diamond cubic elemental silicon [Fd-3m, no. 227], Au_Si–B_Si pair, net spin 2 μB at charge 0 and 3 μB at charge -1 | DD-r2SCAN + one-dimensional multiphonon theory with HSE06 coupling (remark: the spin is unsure; the pair isn't bound at some charges; from an extrapolated curve; other routes probably dominate; such values missed their lab check badly, and real capture can be far faster) | direct NMP hole capture cross section, 300 K, charge state -1 7.8e-21 cm²
zinc-blende GaAs [F-43m], As on Ga's site next to a vacancy of Ga, net spin 2 μB at charge +1 and 1 μB at charge 0 | HISS + one-dimensional multiphonon theory with HSE06 coupling (remark: the same atoms are lower as another defect; the spin is unsure; from an extrapolated curve; near or past the s-wave limit, so it only shows fast capture; such values missed their lab check badly, and real capture can be far faster) | direct NMP hole capture cross section, 300 K, charge state 0 9.5e-14 cm²
zinc-blende indium monophosphide, P_i defect, net spin 0 μB at charge +3 and 1 μB at charge +2 | DD-r2SCAN + one-dimensional multiphonon theory with HSE06 coupling (remark: one charge is never the lowest (negative U); one vibration describes it poorly; such values missed their lab check badly, and real capture can be far faster) | direct NMP hole capture cross section, 300 K, charge state +2 4e-18 cm²
corundum (aluminum(III) oxide), Zn_Al–H_i pair, net spin 1 μB at charge -1 and 0 μB at charge -2 | HSE06 + one-dimensional multiphonon theory (remark: one charge is never the lowest (negative U); the pair isn't bound at some charges; such values missed their lab check badly, and real capture can be far faster) | direct NMP electron capture cross section, 300 K, charge state -1 1.1e-16 cm² | direct NMP electron capture cross section, 150 K, charge state -1 2.2e-17 cm² | direct NMP electron capture cross section, 450 K, charge state -1 2.8e-16 cm² | direct multiphonon electron capture coefficient at 300 K for the defect in charge state -1 2.2e-09 cm³/s | thermal activation energy of σn near 300 K, electron capture at q = -1 0.06 eV
tetragonal strontium titanium trioxide [I4/mcm, no. 140], Cu_Ti defect, net spin 1 μB at charge +2 and 0 μB at charge +1 | HSE06 + one-dimensional multiphonon theory (remark: a lower electronic state was found; depends on the cell's size; may include a distortion of the host itself; other routes probably dominate; such values missed their lab check badly, and real capture can be far faster) | direct NMP hole capture cross section, 300 K, charge state +1 3.2e-18 cm² | direct NMP hole capture cross section, 150 K, charge state +1 7.9e-19 cm² | direct NMP hole capture cross section, 450 K, charge state +1 7.1e-18 cm² | hole trapping coefficient at 300 K via direct multiphonon emission, trap charge state +1 prior to capture 2.1e-11 cm³/s | apparent activation energy Eσ for hole capture at charge +1, from the cross-section near 300 K 0.05 eV
HfZrO4 (hafnium zirconate) [Pc, no. 7], C_O–H_i pair, on the O site with 1 Hf + 2 Zr neighbours at a mean 2.11 Å, net spin 0 μB at charge +3 and 1 μB at charge +2, in a metastable form at charge +2 | HISS + one-dimensional multiphonon theory with HSE06 coupling (remark: it has rearranged away from the named sites; one charge is never the lowest (negative U); the carrier changes its orbital on the way; from an extrapolated curve; near or past the s-wave limit, so it only shows fast capture; such values missed their lab check badly, and real capture can be far faster) | direct NMP electron capture cross section, 300 K, charge state +3 1.1e-12 cm²
rutile tin(IV) oxide [P42/mnm, no. 136], S_O defect, net spin 1 μB at charge +1 and 0 μB at charge 0 | DD-r2SCAN + one-dimensional multiphonon theory with HSE06 coupling (remark: one charge is never the lowest (negative U); other routes probably dominate; depends on where the coupling is taken; such values missed their lab check badly, and real capture can be far faster) | direct NMP electron capture cross section, 300 K, charge state +1 1.9e-24 cm²
alpha-quartz SiO2 [P3221], Hf on Si's site next to interstitial F, net spin 1 μB at charge 0 and 0 μB at charge -1, in a metastable form at charge -1 | DD-r2SCAN + one-dimensional multiphonon theory with HSE06 coupling (remark: from an extrapolated curve; other routes probably dominate; such values missed their lab check badly, and real capture can be far faster) | direct NMP hole capture cross section, 300 K, charge state -1 8e-18 cm²